Compound	Symmetry	Theory	Remark	Result
MoB₄	P6₃/mmc	PET-OMAD-S (machine-learned potential)	-	shear modulus (Hill average) 191.7 GPa; Young's modulus (Hill average) 461.8 GPa; elastic constant C11 449.5 GPa; elastic constant C12 104.0 GPa; elastic constant C13 124.8 GPa; elastic constant C33 835.1 GPa
CaZnSbH	P3m1	r²SCAN	-	lattice constant a 4.333 Å; lattice constant c 4.829 Å; density 4.827 g/cm³; mean distance to the nearest neighbour 2.118 Å; mean distance from Sb to its 3 nearest neighbours 2.617 Å
TaNi₆Cu	P-6m2	DFT-LDA	doubtful: it includes the strain energy of another functional's geometry	formation energy -0.16 eV/atom
BaZn₂Si₂	P-3m1	PET-OMat-S (machine-learned potential)	doubtful: the cell is unstable against strain in DFT	elastic constant C11 72.98 GPa; elastic constant C12 26.00 GPa; elastic constant C13 34.41 GPa; elastic constant C33 80.04 GPa; elastic constant C44 -10.48 GPa